First-principles data

[r2SCAN+rVV10] HgBrF5 (C2/c): m_e* = 1.30 m_0
[DFT (r2SCAN)] C40 niobium disilicide (P6222): Nb 4d PDOS at E_F (states/eV/Nb atom) = 0.73, Si 3p PDOS at E_F (states/eV/Si atom) = 0.11
[DFT (r2SCAN)] IrBaSbO6 (P312): m_e* (DOS) = 27 m_0, 300 K effective density of conduction-band states N_C = 3.6e+21 cm^-3, E(next same-spin CB) − E(lowest CB) = 0.00 eV, effective mass (holes) = 2.6 m_0, valence band DOS mass = 4.7 m_0, 300 K effective density of valence-band states N_V = 2.6e+20 cm^-3
[DFT (r2SCAN)] ordered Ba0.5Ca0.5Pt (P-6m2) (remark: metallic, and in good metals electrons carry most of the heat): Pugh ratio (K/G) = 2.77, longitudinal wave speed c_L = 3.22 km/s, transverse sound velocity = 1.59 km/s, v_m = 1.78 km/s, Debye temperature (Θ_D) = 176 K, minimum lattice contribution to the thermal conductivity = 0.39 W m⁻¹ K⁻¹